Calculated properties

Q: What does MACE-MPA-0 (machine-learned potential) give for PtNi3SiGe3 [Pm]?
A: The frequency of the lowest Γ-point optical mode (negative values denote imaginary frequencies) is 83.05 1/cm.

Q: What does DFT-LDA give for ZrNbN2 [P-6m2] (+4.5% uniaxial strain along [11-20])?
A: The frequency of the lowest Γ-point optical mode (negative values denote imaginary frequencies) is 148.1 1/cm.

Q: What does DFT (PBE) give for CaAu2In [Fm-3m] (on the lattice of YAu2In)?
A: The frequency of the lowest Γ-point optical mode (negative values denote imaginary frequencies) is 57.94 1/cm.

Q: What does DFT (PBEsol) give for rhombohedral ordered Mg<sub>0.5</sub>Zn<sub>0.5</sub>O [R-3m] ((0001) biaxial strain, ε = +1.6%)?
A: The frequency of the lowest Γ-point optical mode (negative values denote imaginary frequencies) is 157.6 1/cm.